DFT results

| crystal | symmetry | method | enthalpy of formation [eV per atom] |
|---|---|---|---|
| PbNa3Se | R-3m | r2SCAN+rVV10 | -0.81 |
| TiSrBaF6 | Pc | r2SCAN+U | -3.88 |